M08-SO run on TiSi3C4 (space group Amm2, #38), under biaxial strain of -2% in the (001) plane finished: calculated smallest direct gap = 5.075 eV
MACE-MPA-0 (machine-learned potential) run on CoCrO3 (space group R-3, #148) finished: lowest optical phonon at the zone centre (negative if imaginary) = 183.3 cm⁻¹
HSE06 run on YZrIr2Al (space group I-4m2), +2.4% uniaxial strain along [001] (remark: without LO-TO splitting) finished: highest zone-center phonon = 351 cm⁻¹
PET-OMat-S+D3(BJ) (machine-learned potential) run on hafnium silicate (HfSiO4) (space group I4_1/amd, #141), under biaxial strain of +3% in the (001) plane finished: energy relative to the unstrained cell = 22.19 meV/atom, mean in-plane stress, positive in tension = 10.22 GPa
PBEsol run on K2Li2TiSe4 (space group C2/m, #12) finished: volume = 22.5 Å³ per atom
r²SCAN run on Ir4Ga4AlB (space group C2/m, #12) finished: volume = 14.5 Å³ per atom
PET-MAD-S 1.6 (machine-learned potential) run on Ag2PbZrS2Se2 (space group C2, #5) finished: shear modulus (Hill average) = 6.98 GPa, Young's modulus (Hill average) = 19.22 GPa, Poisson's ratio (Hill average) = 0.378, longitudinal speed of sound in a polycrystal = 2.455 km/s, transverse speed of sound in a polycrystal = 1.089 km/s, elastic Debye temperature = 123.5 K
r2SCAN+SOC run on Zr2VC (space group P-6m2, #187) finished: formation energy = -0.33 eV per atom
HSE06 run on NiP (space group Cmcm), on the lattice of MoP finished: calculated band gap = 0.00 eV
HSE06 run on ScInGaAl (space group Pmmm) (remark: without LO-TO splitting) finished: highest zone-center phonon = 284 cm⁻¹
SCAN+rVV10 run on BeSe2 (space group C2/m, #12) finished: volume = 18.8 Å³ per atom
LDA run on Ca2SnSe2S (space group Imm2, #44) finished: volume = 24.2 Å³ per atom
rVV10 run on AgNCO (space group P2_1/m, #11), (001)-plane biaxial strain: +2%, cell clamped out of plane finished: lowest optical phonon at the zone centre (negative if imaginary) = 40.03 cm⁻¹
HSE06 run on MgCu2SiSeTe3 (space group Cm, #8), under biaxial strain of +0.75% in the (001) plane finished: volume = 26.6 Å³ per atom
TPSSh run on Be2Zn2TeS3 (space group Cm, #8) finished: calculated smallest direct gap = 2.829 eV
LDA run on Mg2Cd2HgTe5 (space group R3m, #160), pressurized to 3 GPa finished: volume = 31.0 Å³ per atom
r2SCAN+SOC run on Ag4SnSb (space group P4/mmm, #123), (110)-plane biaxial strain: +1.5%, cell clamped out of plane finished: density of states within about 0.2 eV of the Fermi level = 0.343 states/eV per atom, energy relative to the unstrained cell = 4.994 meV/atom, mean in-plane stress, positive in tension = 2.478 GPa
PET-OMat-S (machine-learned potential) run on YAgNiGe2 (space group I-4m2) finished: elastic constant C44 = 47.92 GPa, Poisson's ratio (Hill average) = 0.324, longitudinal speed of sound in a polycrystal = 4.609 km/s, transverse speed of sound in a polycrystal = 2.353 km/s, elastic Debye temperature = 299.5 K
PET-OMAD-S (machine-learned potential) run on HfNi5 (space group Cmmm, #65), under biaxial strain of +1.5% in the (100) plane finished: energy relative to the unstrained cell = 4.009 meV/atom, mean in-plane stress, positive in tension = 3.506 GPa
rVV10 run on Ti2MoTe6 (space group C2/m, #12) finished: bulk modulus = 33 GPa
MACE-MPA-0 (machine-learned potential) run on NbV2Au3 (space group P4/mmm, #123) finished: shear modulus (Hill average) = 62.98 GPa, Young's modulus (Hill average) = 167.4 GPa, elastic constant C11 = 233.1 GPa, elastic constant C12 = 108.0 GPa, elastic constant C13 = 136.7 GPa, elastic constant C33 = 240.7 GPa
PBEsol run on ZrMo4VN6 (space group R3, #146) finished: calculated band gap = 0.00 eV
HSE12s+SOC run on Ta4V2C3 (space group P3m1, #156), at the lattice parameters of Ta4Nb2C3 finished: calculated band gap = 0.00 eV
MACE-MPA-0 (machine-learned potential) run on Y2Si3 (space group Imm2, #44) finished: volume = 21.3 Å³ per atom